| formula | case | method | remark | molecular E_ads, negative for exothermic adsorption [eV] |
|---|---|---|---|---|
| amorphous SiO2 with 4.1 OH per nm² | butylamine adsorbed, 1.45 nm² cell | rev-vdW-DF2//r²SCAN+rVV10 | not checked against measurements; one patch of a glass that a learned potential made; the slab has a lower form | -1.29 |